DFT results

CaGa2P2 (#194), Ca(i)^0 center, 30-atom simulation cell, with respect to the elemental phases by DFT (PBE) -> formation energy 0.92 eV
TaWMo2Si8 (#47), In(Si) center (next to 4 Mo, 5 Si and 1 Ta), x_In = 12.5% by optB88-vdW -> density of states within about 0.4 eV of the Fermi level 0.325 states/eV per atom
In2Ga2AsSb3 (#160), As(In)^0 center (site 2 of 2), 32-atom simulation cell by DFT (PBE) -> density of states within about 0.4 eV of the Fermi level 0.138 states/eV per atom
(001) SnGe3 surface (#12), 14.3-Å-thick slab passivated with hydrogen by PBE+D3(BJ) -> work function 4.13 eV
(100) In2AlAs2Sb surface (#44), 8.5 Å thick by SevenNet-l3i5+D3(BJ) (machine-learned potential) -> surface energy 0.63 J/m²
As2Se3 (#166), two-dimensional (2D) nanosheet, 2-layer by DFT-LDA -> electron affinity 5.01 eV
ZnCd3Te4 (#215), Cd(Zn)^0 center, 32-atom simulation cell, with respect to the elemental phases by DFT-LDA -> formation energy 0.03 eV
elpasolite Cs2NaYF6, S(F) center, x_S = 8.33% by DFT (r2SCAN) -> net spin moment of the cell 0.999 μB, largest spin moment on one atom 0.525 μB